DFT results

Within PBEsol, a neutral N interstitial in ScN in I4/mmm (under -3% of biaxial strain in the (001) plane, 32-atom cell) is found to have a net spin moment of the cell of 1.051 μB and a largest spin moment on one atom of 0.106 μB. N substituting for O (site 2 of 5) in B-type Sc2O3 in C2/m (1 in 18) was studied in PBE, where its net spin moment of the cell equals 1 μB and its largest spin moment on one atom equals 0.561 μB. Within PBE+D3(BJ), a neutral manganese-on-tellurium antisite (Mn_{Te}) in MnBi2Se2Te2 in R-3m (cell size N_atoms = 28) is found to have a net spin moment of the cell of 23 μB and a largest spin moment on one atom of 4.268 μB. Within PBEsol, a neutral Ga interstitial in InGa3N4 in P63mc (48-atom cell) (remark: doubtful) is found to have a net spin moment of the cell of 0.481 μB and a largest spin moment on one atom of 0.041 μB. Within PBEsol, a vanadium atom occupying a tungsten lattice site in a sheet of WS2 (tungsten disulfide) (with 14.3% vanadium) (remark: doubtful) is found to have a net spin moment of the cell of 0.333 μB and a largest spin moment on one atom of 0.109 μB. A neutral gallium-site vacancy (V_{Ga}) (site 2 of 2) in Lu3GaO6 in R-3 (cell size N_atoms = 40) was studied in PBEsol, where its net spin moment of the cell equals 3 μB and its largest spin moment on one atom equals 0.232 μB. Within PBE, a neutral fluorine-site vacancy (V_{F}) in quartz-type beryllium fluoride in P3_121 (cell size N_atoms = 27) is found to have a net spin moment of the cell of 1 μB and a largest spin moment on one atom of 0.049 μB. Co substituting for Si (site 1 of 3) in SnSi7 in I-42m (1 in 28) was studied in r2SCAN, where its net spin moment of the cell equals 0.997 μB and its largest spin moment on one atom equals 1.030 μB. Within SCAN, a neutral nitrogen-site vacancy (V_{N}) in ZrNCl (zirconium nitride chloride) in R-3m (cell size N_atoms = 24) (remark: doubtful) is found to have a net spin moment of the cell of 0.115 μB and a largest spin moment on one atom of 0.016 μB. Within PBE, a neutral lithium-on-niobium antisite (Li_{Nb}) in Li2TaNbO6 in R3 (cell size N_atoms = 40) is found to have a net spin moment of the cell of 4 μB and a largest spin moment on one atom of 0.897 μB. Within rev-vdW-DF2, a neutral Mo-on-S antisite in MoSSe in P-6m2 (24-atom cell) is found to have a net spin moment of the cell of 2 μB and a largest spin moment on one atom of 1.660 μB. Within RPBE, an antimony atom occupying a silicon lattice site (Sb_{Si}) (site 2 of 2) in GeSi5N8 in I-4 (1-in-10 replacement) is found to have a net spin moment of the cell of 0.920 μB and a largest spin moment on one atom of 0.155 μB. Within rSCAN, I substituting for Se (site 5 of 7) in Al8Se7S in Pm (1 in 14) is found to have a net spin moment of the cell of 1 μB and a largest spin moment on one atom of 0.058 μB. Within mBJ, a silicon atom occupying a gallium lattice site (Si_{Ga}) in GaAl3PAs3 in R3m (1-in-4 replacement) (remark: doubtful: the moment doesn't fit the electron count, so bands are partly filled on this k-mesh) is found to have a net spin moment of the cell of 0.761 μB and a largest spin moment on one atom of 0.061 μB. An antimony atom occupying a selenium lattice site (Sb_{Se}) (next to 1 Cd and 3 Zn) in CdZn5S4Se2 in P3m1 (1-in-6 replacement) was studied in PBE (remark: doubtful: the moment doesn't fit the electron count, so bands are partly filled on this k-mesh), where its net spin moment of the cell equals 0.641 μB and its largest spin moment on one atom equals 0.126 μB. A neutral germanium-site vacancy (V_{Ge}) in β-germanium nitride in P6_3/m (cell size N_atoms = 28) was studied in r²SCAN+D3(BJ), where its net spin moment of the cell equals 4 μB and its largest spin moment on one atom equals 0.685 μB. A neutral H vacancy in Sr2H2ClBr in P4mm (24-atom cell) was studied in PBE+D3, where its net spin moment of the cell equals 0.999 μB and its largest spin moment on one atom equals 0.054 μB. Within PBEsol, a zinc atom occupying an indium lattice site (Zn_{In}) (site 2 of 3) in InAlN2 in P3m1 (with 11.1% zinc) (remark: doubtful) is found to have a net spin moment of the cell of 0.179 μB and a largest spin moment on one atom of 0.026 μB. Within HSE06@PBE, a neutral chlorine-site vacancy (V_{Cl}) in matlockite-type yttrium oxychloride (cell size N_atoms = 24) (remark: doubtful) is found to have a net spin moment of the cell of 1 μB. Within LDA, a neutral zinc-site vacancy (V_{Zn}) in MgZnO2 in R-3m (cell size N_atoms = 52) (remark: doubtful) is found to have a net spin moment of the cell of 1.921 μB. Within PBEsol+D3(BJ), a neutral Ga vacancy (site 1 of 4) in Ga2AlN3 in P3m1 (48-atom cell) (remark: doubtful) is found to have a net spin moment of the cell of 2.993 μB. Within PBE, an aluminum atom occupying a silicon lattice site (Al_{Si}) in beta-silicon nitride in P6_3/m (1-in-12 replacement) (remark: doubtful) is found to have a net spin moment of the cell of 0.374 μB and a largest spin moment on one atom of 0.115 μB. Within PBEsol, a neutral mercury-site vacancy (V_{Hg}) (next to 1 S and 3 Se) in Hg2Zn3S2Se3 in Cm (cell size N_atoms = 30) (remark: doubtful) is found to have a net spin moment of the cell of 0.193 μB and a largest spin moment on one atom of 0.023 μB. Within PBE+D3(BJ), an arsenic atom occupying a tellurium lattice site (As_{Te}) (site 3 of 3) in Ga4Te3S in P3m1 (with 16.7% arsenic) (remark: doubtful) is found to have a net spin moment of the cell of 0.103 μB and a largest spin moment on one atom of 0.035 μB.